Computed values

Within transition-state theory on rev-vdW-DF2//r2SCAN+rVV10 (no better than guessing on published processes), the initial uptake of MoCl5 after the inhibitor ethanol (100 Pa; a full layer wherever it stays) on bare Mo(110) against β-Si<sub>3</sub>N<sub>4</sub>(0001) with OH and NH densities of 6.0 and 6.0 nm⁻² (gas-phase precursor at a pressure of 10 Pa) (remark: this method missed its lab check on sticking probabilities; first steps on ideal surfaces, not a film's selectivity; the slab has a lower form; this approach missed its lab check on selectivity; uptake on Mo(110) is rough; uptake on hydroxylated Si3N4 may be too high) is found to have a lg of the uptake rate on Mo(110) relative to that on hydroxylated Si<sub>3</sub>N<sub>4</sub>, at 250 °C of 6.5, a lg of the uptake rate on Mo(110) relative to that on hydroxylated Si<sub>3</sub>N<sub>4</sub>, at 400 °C of 6.0 and a lg of the uptake rate on Mo(110) relative to that on hydroxylated Si<sub>3</sub>N<sub>4</sub>, at 550 °C of 5.7.